Simulation summary

According to transition-state theory on rev-vdW-DF2//r²SCAN+rVV10, the reaction SiCl2(g) + Cl* → SiCl3* (insertion in a surface bond) at a surface Si atom on Cl-covered Si(001)-2×1, strained by −3.0% in its plane (2.22 nm² cell) (remark: not checked against measurements) has a decadic logarithm of the rate per available site in 1/s, from the gas phase over the barrier, at 1 Torr and 400 °C of -1.1, a decadic logarithm of the rate per available site in 1/s, from the gas phase over the barrier, at 1 Torr and 600 °C of -0.6, a decadic logarithm of the rate per available site in 1/s, from the gas phase over the barrier, at 1 Torr and 800 °C of -0.2, a decadic logarithm of the rate per available site in 1/s, from the gas phase over the barrier, at 1 Torr and 1000 °C of 0.1, a base-10 logarithm of the rate constant (s⁻¹) at 400 °C, with the adsorbed state as the initial state of 7.9 and a base-10 logarithm of the rate constant (s⁻¹) at 600 °C, with the adsorbed state as the initial state of 8.7. According to transition-state theory on rev-vdW-DF2//r²SCAN+rVV10, the etch step (*O)2Si(OH)2 + H2O(g) → (*O)Si(OH)3 + *OH (H2O breaking the Si-O back bond, with a neighbouring group of the surface as the proton's relay; once the site has reacted with 1 H2O) on low-cristobalite SiO2(101) carrying 4.9 single silanol (≡Si–OH) sites per nm² (cell area 1.63 nm²) (remark: r2SCAN+rVV10 missed its lab check on barriers; a higher saddle may lie on the way) has a log base 10 of the number of barrier crossings per second per open site from the gas at 25 °C and 1 Torr of -18.5, a log base 10 of the number of barrier crossings per second per open site from the gas at 250 °C and 1 Torr of -10.2, a log base 10 of the number of barrier crossings per second per open site from the gas at 600 °C and 1 Torr of -5.7, a log10 of the forward rate constant (s⁻¹) at 25 °C, starting from the adsorbed reactant of -17.8, a log10 of the forward rate constant (s⁻¹) at 250 °C, starting from the adsorbed reactant of -5.3 and a log10 of the forward rate constant (s⁻¹) at 600 °C, starting from the adsorbed reactant of 1.3.